Within r²SCAN ΔSCF on r²SCAN+rVV10 geometries, a Cl atom (in Cl3W; bonded to W) of reacted WCl6 (split into Cl3W (on Si and Ti) and 3 × Cl (on Ti)) on pristine (001) facet of C54-type TiSi2 (areal coverage of 0.64 per square nanometer) (remark: not checked against measurements; the thin slab distorts; the surface is metastable, as it has a lower form; other products may be lower) is found to have a Cl 2p3/2 BE shift, initial-state part (adsorbate-free surface WF added, reference: Cl bonded to W in gas-phase WCl6) of -2.46 eV. A Cl atom (in Cl3W; bonded to W) of reacted WCl5 (split into Cl3W (on Si) and 2 × Cl (on Si)) on clean Si(100)-p(2×2) surface with asymmetric dimers (areal coverage of 0.85 per square nanometer) was studied in r²SCAN ΔSCF on r²SCAN+rVV10 geometries (remark: not checked against measurements; other products may be lower), where its ΔBE_initial(Cl 2p3/2) vs. Cl bonded to H in HCl(g) equals 0.19 eV.